[ωB97M-V//ωB97X-D3(BJ)] the gas-phase dissociation Zn(Me-amd)2⁻ (rearranged) → Zn(Me-amd) + Me-amd⁻, Me-amd: N,N'-dimethylacetamidinato (remark: not checked against measurements; the ion is at best metastable): ΔE_diss(0 K) = 1.59 eV